Computed values

O/Al(1 ML)/W(110) (ε = -3.2%); PET-MAD (a learned potential); adsorption energy E$_{ads}$ of O at 1/4 monolayer: -5.27 eV; oxygen adsorption energy for the coverage step from 1/4 to 1/2 ML: -5.00 eV; adsorption energy of oxygen on increasing the coverage from 1/2 to 1 ML: -6.01 eV; ω$_⊥$ of adsorbed O at θ = 1/4 ML: 395 1/cm
O on Tb(0001); the mean of r2SCAN and BEEF-vdW (remark: unreliable for Cr and the heavier lanthanides); adsorption energy E$_{ads}$ of O at 1/4 monolayer: -6.08 eV; oxygen adsorption energy for the coverage step from 1/4 to 1/2 ML: -6.17 eV; adsorption energy of oxygen on increasing the coverage from 1/2 to 1 ML: -6.39 eV; ω$_⊥$ of adsorbed O at θ = 1/4 ML: 238 1/cm; energy to exchange the top two layers with adsorbed oxygen: 0.00 eV atom⁻¹
chemisorbed oxygen on Tc(0001) with +1% lattice strain; r2SCAN (VASP, free layers: 3, k points: 12, layers: 7); adsorption energy E$_{ads}$ of O at 1/4 monolayer: -3.92 eV; oxygen adsorption energy for the coverage step from 1/4 to 1/2 ML: -3.63 eV
oxygen on a monolayer of Mo on Pd(111); PET-MAD (a learned potential); adsorption energy E$_{ads}$ of O at 1/4 monolayer: -5.23 eV; oxygen adsorption energy for the coverage step from 1/4 to 1/2 ML: -5.21 eV; adsorption energy of oxygen on increasing the coverage from 1/2 to 1 ML: -4.56 eV; ω$_⊥$ of adsorbed O at θ = 1/4 ML: 487 1/cm
oxygen on Ru(0001) at -2.5% strain; PET-MAD (a learned potential); adsorption energy E$_{ads}$ of O at 1/4 monolayer: -3.44 eV; oxygen adsorption energy for the coverage step from 1/4 to 1/2 ML: -3.29 eV; adsorption energy of oxygen on increasing the coverage from 1/2 to 1 ML: -2.19 eV; ω$_⊥$ of adsorbed O at θ = 1/4 ML: 526 1/cm
oxygen on a monolayer of Fe on Co on V(110) at -1% strain; the mean of r2SCAN and BEEF-vdW; adsorption energy E$_{ads}$ of O at 1/4 monolayer: -3.32 eV; energy to exchange the top two layers with adsorbed oxygen: 0.20 eV atom⁻¹
oxygen on Co(0001) at -3.5% strain; r2SCAN (our DFT code, four layers); adsorption energy E$_{ads}$ of O at 1/4 monolayer: -2.60 eV; work function change at 1/4 ML: 0.77 eV
O/Ni(1 ML)/Co(0001) (ε = +1.5%); BEEF-vdW (VASP, free layers: 2, k points: 12, layers: 4); adsorption energy E$_{ads}$ of O at 1/4 monolayer: -2.04 eV; work function change at 1/4 ML: 0.95 eV
O/Ag(1 ML)/Ir(111) (ε = +2.3%); the mean of r2SCAN and BEEF-vdW; adsorption energy E$_{ads}$ of O at 1/4 monolayer: -0.27 eV; energy to exchange the top two layers with adsorbed oxygen: -0.21 eV atom⁻¹
atomic oxygen on the V monolayer supported on Mo(110); the mean of r2SCAN and BEEF-vdW; adsorption energy E$_{ads}$ of O at 1/4 monolayer: -5.34 eV; work function change at 1/4 ML: -0.01 eV; energy to exchange the top two layers with adsorbed oxygen: 0.39 eV atom⁻¹
oxygen on a monolayer of Ni on Cu(111) at +7.5% strain; the mean of r2SCAN and BEEF-vdW; adsorption energy E$_{ads}$ of O at 1/4 monolayer: -2.90 eV; oxygen adsorption energy for the coverage step from 1/4 to 1/2 ML: -2.34 eV; work function change at 1/4 ML: 0.60 eV; ω$_⊥$ of adsorbed O at θ = 1/4 ML: 355 1/cm; energy to exchange the top two layers with adsorbed oxygen: 0.38 eV atom⁻¹
oxygen on Hf(0001) at -3% strain; r2SCAN (VASP, free layers: 2, k points: 12, layers: 4); adsorption energy E$_{ads}$ of O at 1/4 monolayer: -6.41 eV; oxygen adsorption energy for the coverage step from 1/4 to 1/2 ML: -6.16 eV; adsorption energy of oxygen on increasing the coverage from 1/2 to 1 ML: -5.35 eV